Computed values

Q: What does r2SCANh give for BaGaAlSe4 [P4/nbm] (+1.5% biaxial strain in the (001) plane, other dimensions held)?
A: The calculated band gap is 3.0 eV.

Q: What does PBEsol+D3(BJ) give for RbS3Br [R3m]?
A: The calculated band gap is 1.6 eV.